Calculated properties

[rev-vdW-DF2] rutile-type vanadium(II) fluoride (remark: not checked against measurements; has imaginary modes; open d shells are described poorly without a U): harmonic formation enthalpy at 298 K relative to solid V and gaseous F2 at 1 bar = -2.531 eV/atom
[r²SCAN+rVV10//rev-vdW-DF2] β-silicon nitride (remark: not checked against measurements; has imaginary modes): harmonic formation enthalpy at 298 K relative to solid Si and gaseous N2 at 1 bar = -1.313 eV/atom
[r²SCAN+rVV10//rev-vdW-DF2] CdI2-type cobalt dibromide (remark: not checked against measurements; open d shells are described poorly without a U): harmonic formation enthalpy at 298 K relative to solid Co and gaseous Br2 at 1 bar = -0.854 eV/atom
[r²SCAN+rVV10//rev-vdW-DF2] cobalt triphosphide skutterudite (remark: not checked against measurements): ΔH_f(298 K) from Co(s) and P(s, black), harmonic approximation = -0.529 eV/atom
[RPBE//rev-vdW-DF2] niobium pentabromide (Pnma) (remark: not checked against measurements): harmonic formation enthalpy at 298 K relative to solid Nb and gaseous Br2 at 1 bar = -0.843 eV/atom
[optB88-vdW//rev-vdW-DF2] vanadium(II) bromide (C2/m) (remark: not checked against measurements; open d shells are described poorly without a U): harmonic formation enthalpy at 298 K relative to solid V and gaseous Br2 at 1 bar = -1.151 eV/atom
[rev-vdW-DF2] Ni3P (I-4) (remark: not checked against measurements): ΔH_f(298 K) from Ni(s) and P(s, black), harmonic approximation = -0.440 eV/atom
[RPBE//rev-vdW-DF2] Ni3Si2 (nickel silicide) (Cmcm): Δ_fH at T = 298 K within the harmonic approximation = -0.492 eV/atom
[rev-vdW-DF2] Pd-Al compound Pd8Al21 (I41/a) (remark: counts from a falsely ferromagnetic state of an element): Δ_fH at T = 298 K within the harmonic approximation = -0.553 eV/atom
[RPBE//rev-vdW-DF2] monoclinic Nb6C5 (C2/m) (remark: not checked against measurements): Δ_fH at T = 298 K within the harmonic approximation = -0.629 eV/atom
[rev-vdW-DF2] tetragonal zirconium trialuminide: Δ_fH at T = 298 K within the harmonic approximation = -0.495 eV/atom
[r²SCAN+rVV10//rev-vdW-DF2] L10 PtZn (P4/mmm) (remark: not checked against measurements): Δ_fH at T = 298 K within the harmonic approximation = -0.629 eV/atom
[rev-vdW-DF2] Ru-Al compound Ru4Al13 (C2/m): Δ_fH at T = 298 K within the harmonic approximation = -0.503 eV/atom
[RPBE//rev-vdW-DF2] red zinc diphosphide (remark: not checked against measurements): ΔH_f(298 K) from Zn(s) and P(s, black), harmonic approximation = -0.296 eV/atom
[optB88-vdW//rev-vdW-DF2] Ni5P2 (P63cm) (remark: not checked against measurements; has imaginary modes): ΔH_f(298 K) from Ni(s) and P(s, black), harmonic approximation = -0.401 eV/atom
[optB88-vdW//rev-vdW-DF2] tungsten(VI) oxytetrachloride (I4) (remark: not checked against measurements; has imaginary modes): formation enthalpy at 298 K in the harmonic approximation, referenced to solid W, O2 gas at 1 bar and Cl2 gas at 1 bar = -1.432 eV/atom